First-principles data

When the Mo/o-Hf₀.₅Zr₀.₅O₂/Mo stack in short circuit ((001)-oriented Pca2_1 film, (110)-oriented metal) (8 cation planes thick, ordered alloy, bcc Mo strained to fit the film, abrupt single-domain model, polarization counted from cubic fluorite, with Hf in place of all the outermost cations at its top interface, at the top electrode) is calculated with TASK on r²SCAN+rVV10 geometries (remark: the same calculation in r2SCAN+rVV10 missed its lab check; includes any change in the interface's bonding), the change in electron barrier height on polarisation reversal (pointing away from the electrode minus towards it) is 0.03 eV.
We ran DFT-PBEsol on nickel monoaluminide (#221) (shear plane (001), shear direction [100], remaining stresses zero) (remark: the same calculation in r2SCAN missed its lab check; in r2SCAN an instability sets in before the peak) and found that its ideal shear strength (first maximum of the true stress) is 20.2 GPa.